monoclinic hafnia
functional: LDA
remark: doubtful: it includes the strain energy of another functional's geometry
ΔE vs. fluorite phase: -59.81 meV atom⁻¹